Compound	Space group	Functional	CBM effective mass [m₀]
Bi₂RbNaS₄	C2	AM05	0.31
AgYOSe	R3̄m	AM05	0.31
MgPb2S3	Immm	optPBE-vdW	0.26
chalcopyrite lithium thioindate	I4̄2d	TM	0.31